Computed values

Compound; Space group; Case; Functional; Result
MoSi2; I4/mmm, tetragonal; decohesion at a (001) layer of scandium atoms substituting for molybdenum, C11b structure, Sc sheet of 2.44 nm⁻² or 1 per 4 primitive surface cells, uncharged cell, fracture plane between atomic layers spaced 1.33 Å, Si outermost on each face, relaxed cleaved surface carrying the Sc; r²SCAN; "Bader charge of Sc 1.45 e; shortest Sc-Si distance 2.615 Å; height of Sc above the outermost host atom -0.71 Å"
Ta2C; P-3m1, trigonal; Sc_Ta defect; r²SCAN; "Bader charge of Sc 1.54 e; magnetic moment of Sc 0 μB; relaxation volume 2.4 Å³; shortest Sc-C distance 2.26 Å"